Calculated properties

[r2SCAN ΔSCF on r2SCAN+rVV10 geometries] Ru(0001) surface with a 1/4 ML p(2×2) oxygen adlayer in hcp hollow sites, surface Ru atom (bonded to 9 Ru, and to F of the adsorbate; 1.2 Å below the adsorbate-free surface's top heavy atom) beside reacted CF2 (split into CF (on Ru) and F (on Ru)), at a coverage of 0.99/nm² (remark: its lab check passed, but had no case like this; other products may be lower): core-level Ru 3d5/2 binding energy (from the Fermi level, calibrated to one measured line) = 279.76 eV, core-level Ru 3d5/2 binding-energy shift (relative to the substrate's own line) = -0.23 eV, initial-state part of the Ru 3d5/2 shift (relative to the substrate's own line) = -0.16 eV, final-state (screening) part of the Ru 3d5/2 shift (relative to the substrate's own line) = -0.07 eV
[r2SCAN ΔSCF on r2SCAN+rVV10 geometries] bare, unpassivated (110) RuAl, surface Ru atom (bonded to H, 6 Al and 4 Ru; level with the adsorbate-free surface's top heavy atom; one of 2 alike) beside reacted GeH4 (split into GeH2 (on Ru) and 2 × H (on Ru)), at a coverage of 1.00/nm² (remark: its lab check passed, but had no case like this; its calibration, in a metal, may not carry over; other products may be lower): core-level Ru 3d5/2 binding energy (from the Fermi level, calibrated to one measured line) = 278.65 eV